First-principles data

We ran GGA-PBE on S3SeZn4 [No. 215] and found that its enthalpy of formation is -0.77 eV/atom.
Experiment gives Ca3SiO5 (R3m) a formation enthalpy of -2929 kJ/mol (hatrurite, 298 K). When rhombohedral C3S [No. 160] is calculated with r²SCAN, the enthalpy of formation is -3.25 eV/atom.
When AsAuNa2 [No. 63] is calculated with revPBE+D3(BJ), the enthalpy of formation is -0.46 eV/atom.
When L12 LaPd3 [No. 221] is calculated with SevenNet-0 (machine-learned potential), the enthalpy of formation is -0.79 eV/atom.
When CdF8Sr3 [No. 221] is calculated with GGA-PBEsol, the enthalpy of formation is -3.50 eV/atom.
We ran LAK on Pb2SSe [P4/mmm] (remark: doubtful: it includes the strain energy of another functional's geometry) and found that its enthalpy of formation is -0.70 eV/atom.
We ran AM05 on MgZn5O6 [Cm] and found that its enthalpy of formation is -1.74 eV/atom.
We ran GGA-PBE on C2HfTa [No. 123] (remark: doubtful: it includes the strain energy of another functional's geometry) and found that its enthalpy of formation is -0.87 eV/atom.
When PtS2Se2Zr [No. 6] is calculated with MS2 (remark: doubtful: it includes the strain energy of another functional's geometry), the enthalpy of formation is -0.90 eV/atom.
We ran MS2 on C3GePb2Si3Sn3 [No. 8] (remark: doubtful: it includes the strain energy of another functional's geometry) and found that its enthalpy of formation is 0.61 eV/atom.
We ran SevenNet-l3i5 (machine-learned potential) on Ir4Mo2NbSi4Ta [No. 6] and found that its enthalpy of formation is -0.72 eV/atom.
When A15 AuNb3 is calculated with GGA-PBEsol, the enthalpy of formation is -0.11 eV/atom.
We ran PBE+D3(BJ) on AlGaIn2O6 [No. 146] and found that its enthalpy of formation is -2.04 eV/atom.
When Hf3MoN4 [Pmn21] is calculated with rVV10 (remark: doubtful: it includes the strain energy of another functional's geometry), the enthalpy of formation is -1.21 eV/atom.
We ran rSCAN on AgAsK2 [No. 63] (remark: doubtful: it includes the strain energy of another functional's geometry) and found that its enthalpy of formation is -0.47 eV/atom.
We ran GGA-PBE on PbSn3Te4 [No. 221] and found that its enthalpy of formation is -0.31 eV/atom.